{"compound": "CrGe3Ni12", "space_group": "P4/mmm", "method": "DFT (r2SCAN)", "bulk modulus [GPa]": 211}
{"compound": "CaYCu2", "space_group": "Amm2", "method": "DFT (r2SCAN)", "bulk modulus [GPa]": 52}
{"compound": "dipotassium tetrafluoroberyllate (K2BeF4)", "space_group": "Pnma", "method": "DFT (r2SCAN)", "bulk modulus [GPa]": 36}
{"compound": "Cu2RhZn4", "space_group": "Cmmm", "method": "DFT (r2SCAN)", "bulk modulus [GPa]": 127}
{"compound": "CoIrTe4", "space_group": "P2/m", "method": "r²SCAN+rVV10", "bulk modulus [GPa]": 57}
{"compound": "BaSrZn4", "space_group": "Immm", "method": "DFT (r2SCAN)", "bulk modulus [GPa]": 35}
{"compound": "BaZnSi", "space_group": "P63/mmc", "method": "DFT (r2SCAN)", "bulk modulus [GPa]": 48}
{"compound": "Bi2Ca", "space_group": "Cmcm", "method": "r²SCAN+rVV10", "bulk modulus [GPa]": 42}
{"compound": "HfTi4Zn", "space_group": "P4/mmm", "method": "DFT (r2SCAN)", "bulk modulus [GPa]": 114}
{"compound": "CoRuSc", "space_group": "Imma", "method": "DFT (r2SCAN)", "bulk modulus [GPa]": 158}
{"compound": "Mn2Sc", "space_group": "Fd-3m", "method": "DFT (r2SCAN)", "bulk modulus [GPa]": 62}
{"compound": "Cl3Nd3O6U", "space_group": "P6_3/m", "method": "DFT (r2SCAN)", "bulk modulus [GPa]": 91}
{"compound": "Al3IrTa2", "space_group": "P6_3/mmc", "method": "DFT (r2SCAN)", "bulk modulus [GPa]": 202}
{"compound": "V2Te3", "space_group": "C2/m", "method": "r²SCAN+rVV10", "bulk modulus [GPa]": 55}
{"compound": "KNaMg2Si4O10F2", "space_group": "C2/m", "method": "DFT (r2SCAN)", "bulk modulus [GPa]": 74}
{"compound": "NiO3Pt", "space_group": "R-3", "method": "r²SCAN+U", "bulk modulus [GPa]": 203}